Simulation summary

| Formula | Symmetry | Case | Theory | Remark | Calculated widest gap near the Fermi level [eV] | Calculated gap between filled and empty levels [eV] |
|---|---|---|---|---|---|---|
| orthorhombic YbBr2 | No. 60 | Lu atom occupying an Yb lattice site, 1 in 8 | r2SCAN | doubtful: a missing or small moment may come from starting with too little spin, or none | 0.916 | 0.000 |